We ran HSE on Pb substituting for Al in AgZn2AlO4 in I-42m (1 in 4) (remark: doubtful: it includes the strain energy of another functional's geometry) and found that its substitution energy is 7.0 eV. We ran PET-OMat-S (machine-learned potential) on a Ti atom occupying an In lattice site in a sheet of InSbSe3 (site fraction 1/4) and found that its substitution energy is -1.3 eV. We ran MACE-MPA-0 (machine-learned potential) on Si substituting for In in YInO3 in P63cm (1 in 6) and found that its substitution energy is -2.3 eV. We ran r2SCAN+rVV10 on a Ni atom occupying a Mn lattice site in V3MnGa2C2 (vanadium manganese gallium carbide) in P3m1 (site fraction 1/4) (remark: doubtful: it includes the strain energy of another functional's geometry) and found that its substitution energy is 0.8 eV. We ran GGA-PBEsol on a Co atom occupying a Ru lattice site in intermetallic SrRuIr2Ga4 in R-3m (site fraction 1/4) and found that its near-Fermi-level density of states (DOS, window half-width ≈ 0.4 eV) is 0.399 states/eV per atom. We ran GGA-PBEsol on intermetallic CrMoPt6 in P-6m2 and found that its spin polarization ratio near the Fermi energy is 30.13 %, its arithmetic mean of the Voigt and Reuss shear moduli is 92.71 GPa, its Young's modulus (Voigt–Reuss–Hill average) is 250.1 GPa, its ω_max(Γ) of the simulation cell is 203.9 cm-1, its ν_VRH is 0.349 and its longitudinal sound speed in the polycrystalline material is 4.636 km/s. When intermetallic Ru3Rh2Co7 in P3m1 is calculated with MACE-MPA-0 (machine-learned potential), the elastic stiffness constant C44 is 93.45 GPa and the ν_VRH is 0.280. When the (1 0 0) surface plane of Cu2SSe2Si in Cmc21 (5.7 Å slab) is calculated with HSE, the electron affinity χ is 3.4 eV. We ran r²SCAN on an ultrathin sheet of Cl2CoO8 and found that its max. atomic spin moment ms is 2.665 μB. We ran r2SCAN-L on a P atom occupying a B lattice site in Mg2B (magnesium boride) in C2/m (site fraction 1/18) (remark: doubtful: it includes the strain energy of another functional's geometry) and found that its substitution energy is 0.3 eV. We ran DD-RSH-CAM on a Ga atom occupying a Si lattice site in Al2O5Si in Pnnm (site fraction 1/4) (remark: doubtful) and found that its calculated maximum bandgap in the neighbourhood of the Fermi energy is 6.136 eV. In the lab, undoped Al2O5Si (andalusite, Pnnm) shows a band gap of 9.2 eV (300 K, normal-incidence specular reflectance). We ran HSE on the (0 1 0) surface plane of BeSeTe3Zn3 in Cm (8.3 Å slab) and found that its VBM depth below vacuum is 5.9 eV. We ran r2SCAN+SOC on PdS2Se4V2 in C2/m and found that its calculated bandgap is 0.0 eV. When YInSe3 in P21/m is calculated with HSE, the calculated minimum direct energy gap is 2.254 eV. When the (0 0 1) surface plane of intermetallic Ca8Mg2Rh in C2/m (13.4 Å slab) is calculated with PET-MAD-S 1.6 (machine-learned potential), the surface formation energy is 0.5 J/m^2. When the (0 1 0) surface plane of intermetallic Fe2PtNi4 in Cm (3.9 Å slab) is calculated with HSE, the calculated bandgap is 0.0 eV.